DFT results

Q: What does PBE0-D3(BJ) on r2SCAN+rVV10 geometries give for the reaction Si-CH3 + CH3OH → Si-OCH3 + CH4 of one molecule with one Si-CH3 bond in amorphous SiCN:H dielectric whose H atomic fraction is 39% (represented by Si₃₆N₂₂C₂₈H₅₄) (one bond chosen as representative, 1.86 Å long, coordination 3 N + 1 C at the attacked Si and 3 H + 1 Si at the leaving C, angles to the bond at that C 109°, 112°, 113°) (remark: the same calculation in r2SCAN+rVV10 missed its lab check on reaction energies; the glass is a bond-switching model)?
A: The overall reaction energy from the separated molecule and glass to the reacted glass and gaseous by-product (negative if exothermic) is -1.26 eV.

Q: What does r2SCAN+rVV10 give for (Zn, Si)-codoped w-AlN with Zn on 16.7% and Si on 16.7% of cation sites ((0001) monodomain film, in-plane biaxial strain +1%, a single quasi-random Al₃₂Zn₈Si₈N₄₈ configuration)?
A: The clamped-ion piezoelectric constant e33 is -0.51 C/m2, the ionic contribution to the piezoelectric coefficient e33 is 1.87 C/m2 and the clamped-ion elastic constant C33 is 473 GPa.

Q: What does binary-encounter-Bethe (BEB) theory on Hartree-Fock orbitals with an ωB97M-V threshold give for gaseous PH2Ph (name: phenylphosphine) (remark: not checked against measurements)?
A: The total electron ionization cross section at 70 eV is 16.6 Å², the total electron ionization cross section at 100 eV is 16.0 Å², the total electron ionization cross section at 200 eV is 12.4 Å², the total electron ionization cross section at 500 eV is 7.19 Å² and the total electron ionization cross section at 1000 eV is 4.33 Å².

Task: estimate the DFT (r2SCAN) result for a suspended (100)-oriented film, 0.65 nm in thickness, of orthorhombic TiSi (space group Pnma) ([001] transport at 300 K, 8 atomic layers, two Ti-terminated surfaces with an as-cut outer Ti–Si interlayer distance of 0.86 Å) (remark: not checked against measurements; very sensitive to the Fermi level).
Answer: ballistic Landauer conductance per width 0.417 G₀/nm, specific ballistic conductance Gb/A 0.0496 ×10¹⁵ S/m², ballistic conductance per unit area relative to bulk 0.214 and σ/σ_bulk (same constant τ) 0.0915

Q: What does ωB97M-V/C-PCM//B3LYP-D4 give for the aqueous cleavage of the Al-O bond of AlF2(H2O)-OAl(OH)2(H2O) (a cluster model of Al2O3) by OH⁻ (3 further explicit waters, etchant at 1 mol/L, hydrolysis) (remark: this method missed its lab check; the metal has fewer neighbors than in many solids, so may react far more easily than its film; the metal may hold too few waters; ωB97M-V's barriers on metals are below measured ones; forms with a further bridge, which can be much lower, were left out)?
A: The ΔG‡ at 25 °C (maximum rise in G from the reactants or any prior minimum) is 9.3 kJ/mol and the log10 of the reaction rate per bond in 1/s from the Eyring equation at 25 °C with 1 M etchant is 11.2.

Task: estimate the HSE06 on r2SCAN geometries result for an O atom (bonded to 4 In; 3.04 Å from the defect) at an O vacancy (charge 0; the missing O was bonded to 3 In and 1 Zn; nearest metals Zn at 1.6 Å, In at 1.9 Å, In at 2.5 Å, In at 2.9 Å and In at 3.1 Å) in amorphous InGaZnO_x (In/Ga/Zn molar ratio 3/1/2) (remark: such values missed their lab check; a learned potential made the glass; it may ionize in a larger cell).
Answer: ¹⁷O quadrupole coupling constant (C_Q) -3.57 MHz

Task: estimate the hybrid DFT (HSE06) result for wurtzite Al₀.₆₇Sc₀.₃₃N doped with 16.7% Ga on the cation sites (zero stress, one Al₂₄Sc₁₆Ga₈N₄₈ special quasirandom structure (SQS), single-domain) (remark: not checked against measurements).
Answer: piezoelectric coefficient e33 2.31 C/m2, piezoelectric coefficient e31 -0.69 C/m2, piezoelectric coefficient e15 -0.24 C/m2 and clamped-film piezoelectric coefficient e31,f -2.08 C/m2

Q: What does DFT (PBEsol) give for atomic site-swapping disorder in tetragonal Al₃Hf (space group I4/mmm) (DO22 structure, LRO = 0.75, vs. 1 when fully ordered and 0 for random site occupancy)?
A: The mass density is 6.26 g/cm3 and the volume change relative to the perfect crystal with the same number of lattice sites (uncertainty at least 0.5 percentage points) is 1.5 %.

Task: estimate the hybrid DFT (HSE06) result for polar orthorhombic (Pca21) Hf0.5Zr0.5O2 with La on 6.25% of the cation sites, Sc on 6.25% of the cation sites and compensating vacancies on 3.12% of the O sites (stress-free, one quasi-random Hf14Zr14La2Sc2O62 cell) (remark: not checked against measurements; the polar phase is strongly distorted).
Answer: computed band gap (counting any defect levels) 5.43 eV

Task: estimate the r2SCAN with HSE06 band edges result for hydrogen at an interstitial site in tetragonal ZrSiO₄ (space group I4₁/amd) (remark: a lower state may be missing).
Answer: most positive stable charge 1 e and lowest charge state that is stable -1 e

Q: What does transition-state theory with Eckart tunneling on ωB97M-V//ωB97X-D3(BJ) give for the gas-phase insertion reaction of SiF₂ with RhCl(CO)₂ giving Rh(SiClF₂)(CO)₂ (remark: this method missed its lab check on rates; in ωB97M-V at 300 °C it's limited by collisions, so only an upper bound; overstated, as the saddle lies below the reactants; may be far slower at low pressure)?
A: The log10 of the per-collision reaction probability at 100 °C in the high-pressure limit is 0.0, the log10 of the per-collision reaction probability at 200 °C in the high-pressure limit is 0.0, the log10 of the per-collision reaction probability at 300 °C in the high-pressure limit is 0.0 and the log10 of the per-collision reaction probability at 400 °C in the high-pressure limit is 0.0.

Q: What does ωB97M-V/SMD//B3LYP-D4 give for neutral hydrolysis of the Ta–N bond of TaO(OH)₂-NHTaO(OH)₂ (a model cluster for the oxidized tantalum nitride surface) in water (hydrolysis in pure H₂O, 3 explicit waters in addition to the reactants) (remark: this method missed its lab check; includes the metal's uptake of water; the metal may hold too few waters; forms with a further bridge, which can be much lower, were left out)?
A: The electronic energy of the pre-reaction complex with respect to the separated reactants is -179.8 kJ/mol, the ΔE_elec(TS, Ta–N cleavage) vs. separated reactants is -129.9 kJ/mol and the electronic energy change from the isolated reactants to the product complex is -200.1 kJ/mol.

Q: What does transition-state theory on rev-vdW-DF2//r2SCAN+rVV10 give for the reaction O-[C4H12NSi]* + MoCp2H2 → O-MoH(C5H5)2* + [C4H12NSi]H (MoCp2H2 = bis(cyclopentadienyl)dihydridomolybdenum) at a full inhibitor layer of bis(dimethylamino)dimethylsilane (bound by SiMe2(NMe2)2 + H* → SiC4H12N* + C2H7N; 1.8 per nm²), less one molecule per cell, on a-Al₂O₃ with a surface OH coverage of 7.2 per nm² (1.11 nm² slab cell, gas phase at 10 Pa) (remark: not checked against measurements; from a constrained structure, not a true saddle; one patch of a glass that a learned potential made; the slab has a lower form; with estimated vibrations)?
A: The base-10 logarithm of the unimolecular rate constant from the adsorbed state in s⁻¹ at 250 °C is -17.9.

Task: estimate the optB88-vdW//rev-vdW-DF2 result for MoO₂ adsorbed on O-precovered Mo(110) with 10.7 O atoms per nm² (A = 1.12 nm²) (remark: the same calculation in rev-vdW-DF2 missed its lab check on clean surfaces; the layer rearranges into a higher form than its reference, and a lower one may exist; an adsorbed state may be short-lived; the layer has a lower arrangement that the search missed).
Answer: change in adsorption energy relative to the clean surface (positive = weaker binding) 2.18 eV

Task: estimate the HSE06 on r2SCAN geometries result for an O atom (bonded to 1 In, 1 Ga and 1 Zn; 3.18 Å from the defect) at interstitial H (charge +1; as a hydroxyl; nearest metals Ga at 2.4 Å, In at 2.7 Å, Ga at 3.3 Å, Zn at 3.5 Å and Ga at 3.7 Å) in a-InGaZnO₄ at a low density of 4.75 g/cm³ (remark: such values missed their lab check; a learned potential made the glass; the sign means little, as η is near 1).
Answer: ¹⁷O quadrupole coupling constant (C_Q) -5.57 MHz

Task: estimate the harmonic transition-state theory on r2SCAN+rVV10//rev-vdW-DF2 result for the decomposition of adsorbed BHOC(CF₃)(CHC(CF₃)(O)) to adsorbed hfac and BH on Cu(111) (hfac: hexafluoroacetylacetonate) (remark: the same calculation in rev-vdW-DF2 missed its lab check on barriers).
Answer: log10 of the forward rate coefficient in s⁻¹ at 200 °C -1.2, log10 of the forward rate coefficient in s⁻¹ at 300 °C 1.5, log10 of the forward rate coefficient in s⁻¹ at 400 °C 3.3 and log10 of the backward rate constant in site⁻¹ s⁻¹ at 300 °C and unit coverages 8.5

Q: What does harmonic transition-state theory on RPBE//rev-vdW-DF2 give for the reaction Ir(CH2CHCHCH2)(Cp)* → Ir(Cp)* + CH2CHCHCH2* on Ir(211)?
A: The log10 of the forward rate coefficient in s⁻¹ at 200 °C is 12.0, the log10 of the forward rate coefficient in s⁻¹ at 300 °C is 12.3, the log10 of the forward rate coefficient in s⁻¹ at 400 °C is 12.4, the log10 of the backward rate constant in site⁻¹ s⁻¹ at 300 °C and unit coverages is -7.9 and the log10 of the reaction probability per incident gas molecule at 300 °C is 0.0.

Q: What does ωB97M-V//ωB97X-D3(BJ) give for the gas-phase dissociation Zr(NH2)(NMe2)2⁺ → Zr(NMe2)2 + NH2⁺ (remark: not checked against measurements; a ground state's spin is unsure; spin-contaminated)?
A: The 0 K dissociation energy is 10.20 eV.

Q: What does ωB97M-V//ωB97X-D3(BJ) give for gaseous PCl2(NCO) (name: dichloro(isocyanato)phosphine)?
A: The P 3p contribution to the orbital occupied by the extra electron at the optimized anion geometry is 69 %, the Cl 3p contribution to the orbital occupied by the extra electron at the optimized anion geometry is 16 %, the C 2p contribution to the orbital occupied by the extra electron at the optimized anion geometry is 5 %, the O 2p contribution to the orbital occupied by the extra electron at the optimized anion geometry is 5 % and the r.m.s. radius of the attached electron's orbital in the geometry-optimised anion is 1.9 Å.

Q: What does LDA on r2SCAN+rVV10 geometries give for a free-standing (100) film of 6 cation layers cut from tetragonal (P42/nmc) ZrO2 (indexed on a 3.6 × 3.6 × 5.2 Å cell, bare) (remark: not checked against measurements; the film left that phase as it relaxed, and what it became depends on the search)?
A: The surface excess energy per unit area relative to the parent crystal, averaged over both sides is 1.406 J/m², the relative energy with the bulk monoclinic (P21/c) phase set to zero is 601.9 meV per cation and the absolute vacuum-level difference between the two surfaces is 0.00 eV.

Task: estimate the RPBE//rev-vdW-DF2 result for the reaction H2O* + O* → 2 OH* on Ru/Si-terminated CsCl-type RuSi(110).
Answer: reaction barrier referenced to the separately adsorbed reactants 0.35 eV

Task: estimate the r2SCAN+rVV10 result for wurtzite GaN doped with 2.08% B on the cation sites (zero pressure, one Ga₄₇BN₄₈ SQS).
Answer: effective coordination number (ECN) of Ga 4.0, mean bond length at Ga sites 1.942 Å, effective coordination number (ECN) of B 4.0, mean bond length at B sites 1.661 Å, effective coordination number (ECN) of N 3.9 and mean bond length at N sites 1.930 Å

Q: What does DFT (r2SCAN) give for a Zn atom (bonded to 4 O; 3.60 Å from the defect) at an O vacancy (charge +2; the missing O was bonded to 1 In and 3 Zn; nearest metals Zn at 1.7 Å, In at 2.0 Å, Zn at 2.6 Å, Zn at 3.1 Å and Zn at 3.2 Å) in a-In-Zn-O (cation ratio In:Zn = 1:3) (remark: such values missed their lab check; a learned potential made the glass)?
A: The zinc-67 quadrupolar coupling C_Q is 29.5 MHz and the quadrupolar asymmetry is 0.58.

Task: estimate the harmonic transition-state theory on optB88-vdW//rev-vdW-DF2 result for the dissociation of adsorbed CH₃CNC into adsorbed CH₂CNC and H on Rh(111) (remark: the same calculation in rev-vdW-DF2 missed its lab check on barriers).
Answer: log10 of the forward rate coefficient in s⁻¹ at 200 °C 5.3, log10 of the forward rate coefficient in s⁻¹ at 300 °C 6.5, log10 of the forward rate coefficient in s⁻¹ at 400 °C 7.3 and log10 of the backward rate constant in site⁻¹ s⁻¹ at 300 °C and unit coverages 7.5